Calculated properties

Calculations on S bound to the Ti vacancy in Ti₅Si₃ (P6₃/mcm, hexagonal) (the lowest of the inequivalent Ti sites, S next to 5 Ti, including the vacancy's formation, S taken from S2 gas, removed Ti referred to the pure element) with PBEsol on rescaled r2SCAN geometries (remark: not checked against measurements; a site further from the vacancy may bind it more) yield a solution energy E_sol excluding zero-point energy of -0.58 eV and a solution energy with zero-point vibrational energy (ZPVE) evaluated at the r2SCAN level of -0.54 eV.

With RPBE on r2SCAN geometries, we obtain for W on Sc's site in ScAl (Pm-3m) (rich limits set by the pure elements or spontaneous vacancies, ignoring other compounds) (remark: not checked against measurements) a solution energy of W under Sc-rich conditions, relative to bulk W of 2.17 eV and a solution energy of W under Al-rich conditions, relative to bulk W of 1.31 eV.

Calculations on carbon-site rhodium (Rh_C) in W₂C (P3̄1m, trigonal) (the lowest of the inequivalent sites, rich limits set by the pure elements or spontaneous vacancies, ignoring other compounds) with PBEsol on r2SCAN geometries (remark: not checked against measurements) yield a solution energy of Rh under W-rich conditions, relative to bulk Rh of 4.28 eV and a solution energy of Rh under C-rich conditions, relative to bulk Rh of 4.49 eV.

With PBEsol on r2SCAN geometries, we obtain for Bi_i in amorphous Ru₈₀P₂₀ (relaxed from the largest voids, mean over sites) (remark: not checked against measurements; a learned potential made the glass) an insertion energy relative to bulk Bi of 2.11 eV.